| formula | symmetry | method | theoretical energy gap [eV] |
|---|---|---|---|
| Li2MnOS | Imma | DFT-HSE06 | 2.79 |
| La1 Lu3 Se5 Te1 | P1 | DFT-HSE06 | 1.61 |